We ran r2SCAN on C incorporated on the P sublattice in Ta₄CoP (P4/mcc) (1 in every 4 substituted) and found that its average DOS within approximately ±0.4 eV of the Fermi level is 0.688 states/eV per atom. We ran PBEsol on the neutral Sr self-interstitial in Sr₈ZnBi₅ (I4̄) (28-atom supercell) (remark: doubtful: a label or description may not fit the structure that was computed) and found that its average DOS within approximately ±0.4 eV of the Fermi level is 0.367 states/eV per atom. We ran rev-vdW-DF2 on a neutral missing S atom (site 1 of 3) in TaMoS₃Se (P3̄m1) (36-atom supercell) and found that its average DOS within approximately ±0.4 eV of the Fermi level is 0.435 states/eV per atom. We ran r²SCAN+SOC on As incorporated on the P sublattice (next to 1 Si) in ZrSiP₂ (P1) (1 in every 14 substituted) and found that its average DOS within approximately ±0.4 eV of the Fermi level is 0.076 states/eV per atom. When LaPt₃Al₂ (P6/mmm) is calculated with r2SCAN, the average DOS within approximately ±0.4 eV of the Fermi level is 0.344 states/eV per atom. When a neutral missing Te atom (site 2 of 3) in Pt₃PdTe₈ (C2/m) (36-atom supercell) is calculated with optB88-vdW, the average DOS within approximately ±0.4 eV of the Fermi level is 0.422 states/eV per atom. We ran PBEsol on a neutral missing C atom in Sc₄GeCBi (P2₁/m) (28-atom supercell) and found that its average DOS within approximately ±0.4 eV of the Fermi level is 0.738 states/eV per atom. We ran LDA on NiGaSn2O6 (R3) and found that its average DOS within approximately ±0.4 eV of the Fermi level is 0.264 states/eV per atom, its spin polarization near the Fermi level is -78.10 % and its maximum spin magnetic moment on a single atom is 1.281 μ_B. When ScZrRh6 (P4/mmm) is calculated with r2SCAN, the average DOS within approximately ±0.4 eV of the Fermi level is 0.873 states/eV per atom. We ran LDA on IrCo₃Ni₄ (C2/m) and found that its average DOS within approximately ±0.4 eV of the Fermi level is 1.315 states/eV per atom, its spin polarization near the Fermi level is -45.07 % and its maximum spin magnetic moment on a single atom is 1.629 μ_B. We ran PBEsol on Sc₁₀Ga₃As₃ (P6̄2m) (remark: doubtful: the average over energy may be far from the value at the Fermi level itself, and can even change the other way) and found that its average DOS within approximately ±0.4 eV of the Fermi level is 0.756 states/eV per atom. When Mo₃VS₇Te (Pm) is calculated with SG4, the average DOS within approximately ±0.4 eV of the Fermi level is 0.382 states/eV per atom. We ran revTPSS on a neutral Hf vacancy in HfTiN2 (I41/amd) (32-atom cell) and found that its average DOS within approximately ±0.4 eV of the Fermi level is 0.370 states/eV per atom. When Ag substituting for Au in Au (Fm-3m) (12.5% Ag) is calculated with WC, the average DOS within approximately ±0.4 eV of the Fermi level is 0.314 states/eV per atom. We ran HSEsol on TiMo₇ (R3̄m) and found that its average DOS within approximately ±0.4 eV of the Fermi level is 0.405 states/eV per atom. When a neutral missing Si atom (site 3 of 4) in Si₇C₃ (I4̄m2) (50-atom supercell) is calculated with mBEEF, the average DOS within approximately ±0.4 eV of the Fermi level is 0.052 states/eV per atom. We ran r²SCAN+rVV10 on Sc incorporated on the Ti sublattice (site 2 of 2) in Ti₈GaC₄ (C2/m) (1 in every 16 substituted) and found that its average DOS within approximately ±0.4 eV of the Fermi level is 0.557 states/eV per atom. We ran PBEsol+SOC on Ru₂Rh₃Co₅ (P3m1) and found that its average DOS within approximately ±0.4 eV of the Fermi level is 1.234 states/eV per atom, its maximum spin magnetic moment on a single atom is 1.749 μ_B and its maximum absolute site-resolved orbital moment m_orb is 0.097 μ_B. We ran r²SCAN+rVV10 on Ti incorporated on the Co sublattice in B2 CoSi (Ti doping level: 25%) and found that its average DOS within approximately ±0.4 eV of the Fermi level is 0.523 states/eV per atom, its spin polarization near the Fermi level is -27.60 %, its net μ_spin per cell is 1.691 μ_B and its maximum spin magnetic moment on a single atom is 0.703 μ_B. We ran mBEEF on ZrNb₅N₆ (R32) and found that its average DOS within approximately ±0.4 eV of the Fermi level is 0.287 states/eV per atom. When Os substituting for Fe in FeSi2 (P4/mmm) (1 in 8) is calculated with r2SCAN, the average DOS within approximately ±0.4 eV of the Fermi level is 0.385 states/eV per atom. When Zr3Ti3GeSi2 (P31m) is calculated with r2SCAN, the average DOS within approximately ±0.4 eV of the Fermi level is 0.679 states/eV per atom. When MnPd₁₄Ga (P4/mmm) is calculated with LDA, the average DOS within approximately ±0.4 eV of the Fermi level is 1.255 states/eV per atom, the spin polarization near the Fermi level is 4.67 % and the maximum spin magnetic moment on a single atom is 3.721 μ_B. When Li substituting for Au (10-fold site) in Au2CuSn (R3m) (1 in 16) is calculated with r2SCAN, the average DOS within approximately ±0.4 eV of the Fermi level is 0.303 states/eV per atom. When La₂ScRh₄Ge₃ (C222) is calculated with PBEsol, the average DOS within approximately ±0.4 eV of the Fermi level is 0.609 states/eV per atom. When N substituting for O (next to 2 Ta) in Sr3Ta2TiO9 (P-3m1) (11.1% N) is calculated with OFR2, the average DOS within approximately ±0.4 eV of the Fermi level is 0.179 states/eV per atom. We ran rVV10 on Al substituting for In in Bi2Te3-type In2Te3 (R-3m) (1 in 14) and found that its average DOS within approximately ±0.4 eV of the Fermi level is 0.386 states/eV per atom. When neutral antisite Fe on the Co sublattice in Hf₂FeIr₂CoGa₂ (P4̄m2) (32-atom supercell) is calculated with N12 (remark: doubtful), the average DOS within approximately ±0.4 eV of the Fermi level is 0.387 states/eV per atom, the spin polarization near the Fermi level is 16.71 %, the net μ_spin per cell is 2.852 μ_B and the maximum spin magnetic moment on a single atom is 0.875 μ_B. We ran HSE06 on a neutral As vacancy (next to 4 Sc and 2 Ti) in Sc4TiAs5 (I4/m) (40-atom cell) and found that its average DOS within approximately ±0.4 eV of the Fermi level is 0.277 states/eV per atom. When vanadium incorporated on the W sublattice (next to 8 W) in Ta₄W₅ (I4/mmm) (1 in every 15 substituted) is calculated with HSE12s, the average DOS within approximately ±0.4 eV of the Fermi level is 0.653 states/eV per atom. When a neutral missing W atom (site 2 of 2) in TaNb₃W₂C₃ (P3m1) (36-atom supercell) is calculated with HSE06, the average DOS within approximately ±0.4 eV of the Fermi level is 0.317 states/eV per atom. We ran HSE06 on Ca₅MgGa₂ (Fmmm) and found that its average DOS within approximately ±0.4 eV of the Fermi level is 0.684 states/eV per atom.